crystal & system & method & boron-11 quadrupole coupling constant (QCC) [MHz] & asymmetry parameter of the electric-field-gradient (EFG) tensor & N↑ − N↓ in the atom's Voronoi cell [electrons] & s-orbital spin population in the atom's PAW sphere [electrons] & local p-channel spin population (PAW-sphere projection) [electrons] \\
\hline
hexagonal boron nitride & H interstitial complexed with a B antisite on the N site (H_{i}–B_{N}), at the measured lattice, charge 0, spin 1/2, about Cs symmetry, nucleus: B with 1 H at 1.24 Å and 3 B at 1.59 to 1.69 Å, part of the defect and with the most spin & HSE & -3.61 & 0.71 & 0.415 & 0.018 & 0.261 \\